Simulation summary

Compound, Symmetry, Method, Total magnetic moment per atom [μB per atom]
Ga15MoN16, #8, DFT (r2SCAN), 0.09